Calculations on Ti_Li in ferroelectric lithium metatantalate [R3c] with r2SCAN (remark: this charge state isn't settled) yield a Ti–O nearest-neighbour bond length for charge +1 of 2.05 angstrom and a displacement of Ti from the lattice site in charge state +1 of 0.22 angstrom. With r2SCAN, we obtain for interstitial chlorine in low-density amorphous InGaZnO4 (4.75 g/cm³) (at a site where it rests at charge -1 as a chloride ion, with Cl bonded to Zn at 2.39 Å, In at 2.54 Å, Fermi level at the conduction band minimum, against ½Cl2) (remark: a learned potential made the glass; not checked against measurements; one site in one model; includes a lasting rearrangement of the glass) a defect formation energy E^f[X^q] for q = -1 of -2.42 eV. Calculations on a (20-21) twin boundary in MoP with the WC structure with PBEsol (remark: not checked against measurements) yield a work of separation of 3.32 J m-2. With r2SCAN, we obtain for one N atom replacing one O atom in amorphous In-Ga-Zn oxide (In:Ga:Zn atomic ratio 1:3:2) (at an O site originally bonded to Ga at 1.87 Å, In at 2.07 Å, In at 2.07 Å, Fermi level at the conduction band minimum, against ½N2 and ½O2) (remark: a learned potential made the glass; not checked against measurements, and a related check on crystals missed; a single hole may be bound too weakly; one site in one model) a defect formation energy E^f[X^q] for q = 0 of 4.58 eV. Calculations on an F atom (bonded to Mo; F-Mo 1.83 Å; one of 3 alike) of intact adsorbed MoF6 on bare α-Al2O3(0001) (coverage 0.73 per nm²) with HSE06 ΔSCF on r2SCAN+rVV10 geometries (remark: not checked against measurements; partly dissociated, with a bond stretched by over 18%; at best metastable, as a reacted form is lower; a bond of the surface opens; less sure, as electrons probably drifted into a level that the hole pulls down) yield a F 1s XPS chemical shift referenced to the F atom bonded to Mo in the free MoF6 molecule of -2.53 eV. Calculations on the reaction RhCl(PF3)2(g) + 2 N2O(g) → Rh(s) + 2 POF3(g) + 1/2 Cl2(g) + 2 N2(g) with rev-vdW-DF2 (remark: this method missed its lab check, putting depositions too far uphill) yield a reaction energy (electronic) of -5.35 eV, a ΔrG at 200 °C, pi = 1 bar for every gas of -6.30 eV, a ΔrG at 300 °C, pi = 1 bar for every gas of -6.47 eV and a ΔrG at 400 °C, pi = 1 bar for every gas of -6.64 eV. With ωB97X-D3(BJ), we obtain for gaseous Ir(dmae)⁺ (doublet, cation of: (2-dimethylaminoethoxo)iridium) a stockholder (Hirshfeld) charge on Ir of 0.46 e, a Hirshfeld charge on the 2-dimethylaminoethoxo ligand of 0.54 e, a Hirshfeld ρs(Ir) of 0.79 and a Hirshfeld spin population on the 2-dimethylaminoethoxo ligand of 0.21. Calculations on electron-impact ion-pair formation from gas-phase PbI4 giving rearranged PbI3⁺ and I⁻ with PBE0-D3(BJ)//ωB97X-D3(BJ) (remark: not checked against measurements) yield a 0 K thermochemical threshold energy of 6.40 eV.